Calculated properties

θ-Al2O3, complex formed by interstitial H and a F-on-O substitution (H_i–F_O), charge -1, spin 1/2, on the O site with 3 Al at a mean 1.83 Å, about C1 symmetry, nucleus: F with 3 Al at 1.88 to 2.02 Å and 1 H at 2.05 Å, part of the defect, 1.93 Å from the atom with the most spin / hybrid DFT (HSE06) (remark: this charge is never the stable one; in a test radical the isotropic part was over 25% off the all-electron value) / ¹⁹F isotropic hyperfine interaction A_iso 864 MHz / axial component b of the fluorine-19 hyperfine interaction (A∥ = a_iso + 2b) 51.6 MHz
CHNH* → CH* + NH* step on a mixed Al/Ni-terminated NiAl(110) slab carrying 5.3 co-adsorbed Al(CH3) per nm², 0.94 nm² cell / harmonic transition-state theory on r2SCAN+rVV10//rev-vdW-DF2 (remark: the same calculation in rev-vdW-DF2 missed its lab check on clean surfaces' barriers; an adsorbed state may be short-lived) / log10 of the reverse rate constant in s⁻¹ at 300 °C, per site at unit coverages 0.7
magnesium oxide (MgO) [Fm-3m], interstitial Zn (Zn_i), in the lowest form on its migration path / hybrid DFT (HSE06) (remark: not checked against measurements) / lowest eigenvalue of the elastic dipole tensor in charge state 0 (positive for lattice expansion) 26.5 eV / second-largest principal component of the elastic dipole tensor for charge state 0 (positive if the defect expands the lattice) 26.5 eV / highest principal component of the elastic dipole tensor, P_max (charge state 0, positive for expansion of the host) 41.8 eV
the reaction SiH2I2* → SiH2I* + I* on Co/Si-terminated CoSi2(110) / harmonic transition-state theory on rev-vdW-DF2 (remark: this method missed its lab check on barriers; it probably has a faster way to split) / log10 k_f(200 °C) in s⁻¹ 10.0 / log10 k_f(300 °C) in s⁻¹ 10.5 / log10 k_f(400 °C) in s⁻¹ 10.8 / log10 of the reverse rate constant in s⁻¹ at 300 °C, per site at unit coverages 0.2 / log10 of the fraction of gas-phase collisions with the surface that lead to reaction at 300 °C 0.0
gaseous SiMe3(OMe), name: methoxytrimethylsilane / binary-encounter-Bethe (BEB) theory on G0W0 levels//ωB97X-D3(BJ) (remark: this method missed its lab check) / maximum total electron-impact ionization cross section 17.6 Å²
zinc blende AlN with Sr on 8.33% of the cation sites and Ge on 8.33% of the cation sites, stress-free, one quasi-random Al40Sr4Ge4N48 cell / DFT (PBEsol) (remark: not checked against measurements) / energy above the wurtzite phase 26.5 meV per formula unit
As dangling bond (backed by two Ga and one As) with added F near the interface of Al2O3 on As-terminated GaAs(001), 1.2 Å into the GaAs from interface 2, the lower As-terminated (001) face of GaAs against Al2O3 / TASK (remark: one site in one model; shallow levels aren't counted; a lower structure may be missing; the passivant doesn't stay bonded at the defect; the defect moves or rebonds away from this site; its depth differs with its charge) / thermodynamically stable charge state for E_F at the GaAs valence band maximum 0.00 e / stable charge state at the CBM of GaAs -2 e
monoclinic HfO2 [P2_1/c], complex formed by interstitial Cu and an Y-on-Hf substitution (Cu_i–Y_Hf), charge +1, spin 1/2, about C1 symmetry, nucleus: O with 1 Cu at 1.91 Å and 3 Hf at 2.13 to 2.19 Å, 1.91 Å from the atom with the most spin / r2SCAN on HSE06 geometries / ¹⁷O quadrupolar coupling constant C_Q -3.42 MHz / Voronoi spin population of the atom 0.106 electrons
amorphous Si28B6P4O75 (BPSG, 3 B : 2 P : 14 Si), reaction Si-O + HCl → Si-Cl + H-O of one molecule with one Si-O bond, at one 1.61 Å bond picked for a low transition state, with the attacked Si bonded to 4 O, and the leaving O to 2 Si at an angle of 140° to the bond / r2SCAN+rVV10 (remark: this method missed its lab check on reaction energies; the glass is a bond-switching model; the attacked bond doesn't fully break) / reaction energy ΔE referenced to the isolated molecule and the bare glass, negative if favorable 0.52 eV
atomic Ti adsorbed on Al-terminated γ-TiAl(110) precovered with 17.5 Al per nm², 1.37 nm² cell / optB88-vdW//rev-vdW-DF2 (remark: the same calculation in rev-vdW-DF2 missed its lab check on clean surfaces) / E_f vs. bulk Ti 0.89 eV / adsorption energy relative to that on the clean surface (positive = destabilized) 0.32 eV
the gas-phase dissociation MoCl2(NCMe)2 → MoCl(NCMe)2 + Cl, NCMe: acetonitrile / r2SCAN-D4//ωB97X-D3(BJ) (remark: not checked against measurements) / D_0 2.76 eV
β-Si3N4 [P63/m], Ge on Si's site next to Hf on Si's site, charge -1, spin 1/2, about C1 symmetry, nucleus: Si with 4 N at 1.72 to 1.74 Å, 4.61 Å from the atom with the most spin / r2SCAN on HSE06 geometries (remark: this charge is never the stable one; the isotropic part lacks core polarization) / isotropic part of the ²⁹Si hyperfine tensor -73.3 MHz / ²⁹Si dipolar hyperfine coupling T (A∥ = a_iso + 2T) -4.02 MHz
gaseous BH3(SMe2), name: (dimethyl sulfide)trihydridoboron / binary-encounter-Bethe (BEB) theory on G0W0 levels//ωB97X-D3(BJ) (remark: not checked against measurements) / total ionisation cross section σ_ion for 100 eV electrons 12.8 Å² / total ionisation cross section σ_ion for 200 eV electrons 9.77 Å² / total ionisation cross section σ_ion for 500 eV electrons 5.57 Å² / total ionisation cross section σ_ion for 1000 eV electrons 3.34 Å²
Sb_4 cluster on 1L-MoSe2, lowest form found, unreacted with the surface / HSE06+D3(BJ)//r2SCAN+rVV10 (remark: the same calculation in r2SCAN+rVV10 missed its lab check) / binding energy per atom relative to isolated adatoms (positive = bound) 2.08 eV / cluster binding energy per atom with respect to atoms in vacuum (> 0 if bound) 2.58 eV / energy to split into supported clusters of 2 and 2 atoms 3.23 eV
breaking of the Si-N bond by F⁻(aq) in silicon nitride modeled as the cluster SiF3-NHSiH3, 4 further explicit waters, etchant at 1 mol/L, associative path / ωB97M-V/SMD//B3LYP-D4 (remark: this method missed its lab check; ωB97M-V's Si-N barriers are far below those from measured etch rates) / effective activation Gibbs energy at 25 °C (maximum rise above the lowest preceding minimum, reactants included) 45.8 kJ mol⁻¹ / log10 of the Eyring rate constant per bond (s⁻¹) at 25 °C and 1 M etchant 4.8
BN [F-43m], C on N's site next to interstitial H, charge -1, spin 1/2, about Cs symmetry, nucleus: H with 1 N at 1.04 Å and 1 B at 1.39 Å, part of the defect, 1.39 Å from the atom with the most spin / hybrid DFT (HSE06) (remark: this charge is never the stable one) / isotropic component of the ¹H hyperfine tensor 4.19 MHz / ¹H anisotropic hyperfine constant b (A∥ = a + 2b) 25.3 MHz / Voronoi spin population of the atom 0.072 electrons / N_s↑ − N_s↓ in the atom's PAW sphere 0.003 electrons / atomic p spin population ρ_p (PAW sphere) 0.018 electrons